Simulation summary

Q: What does r2SCAN+rVV10 shifted to the HSE06 gap give for monoclinic C$_{6}$H$_{11}$NO (space group C2/c)?
A: The refractive index at 589 nm for light polarized along b is 1.57, the index of refraction at 31° to the a-axis for a wavelength of 589 nm is 1.59 and the refractive index (589 nm, 11° from c) is 1.66.